Computed values

Formula	Symmetry	System	Method	Elastic strain energy [meV/atom]	Mean in-plane stress σ<sub>∥</sub> (positive = tensile) [GPa]
Zn<sub>2</sub>As<sub>2</sub>O<sub>7</sub>	C2/m	(010) biaxial strain, ε = -2%	DFT (PBEsol)	4.123	-2.565
cubic BaTiO<sub>3</sub>	-	(001) biaxial strain, ε = +1.6%	DFT (PBEsol)	6.363	5.191
ordered Cd<sub>0.5</sub>Zn<sub>0.5</sub>WO<sub>4</sub>	P2	(010) biaxial strain, ε = +3%	PET-OMat-S (machine-learned potential)	13.54	5.669
4H-SiC	P63mc	+1% biaxial strain in the (0001) plane, other dimensions held	DFT-LDA	3.899	6.043